{"compound": "As2 Ba1 Ge2", "space_group": "P4_2mc", "method": "self-consistent phonons (a learned potential corrected by r²SCAN+rVV10, on DFT's structure as the potential relaxed it when warm)", "F_vib(600 K, SCPH, r2SCAN-corrected MLIP) [meV atom⁻¹]": -185.2, "mean atomic volume at 600 K by SCPH with an r²SCAN-corrected machine-learned force field [Å³/atom]": 27.01, "SCPH anharmonicity parameter σ at T = 600 K with an interatomic potential corrected to the r2SCAN+rVV10 level": 0.28}